First-principles data

Calculations on a lutetium-on-scandium substitution (LuSc) (next to 8 Mg and 6 Sc) in CaMg5Sc4 intermetallic (P4/mmm) (on 1 of 16 sublattice sites) with HSE06 hybrid DFT yield a density of states N(E) averaged over approximately EF ± 0.4 eV of 0.742 states/eV per atom. Calculations on a neutral P-on-Ga antisite (site 1 of 4) in InGa3P3As (Cm) (32-atom cell, from the pure elements) with HSE06 hybrid DFT (remark: doubtful: it includes the strain energy of another functional's geometry) yield an energy of formation of 3.11 eV. Calculations on the (11-20) surface of rubidium sodium iridium bromide Rb2NaIrBr6 (P-3m1) (11.0 Å slab) with r2SCAN meta-GGA yield a surface energy γ of 0.16 J/m². Calculations on the (110) surface of CaLaYAg intermetallic (P4mm) (12.8 Å slab) with GAM yield an electron work function of 2.85 eV.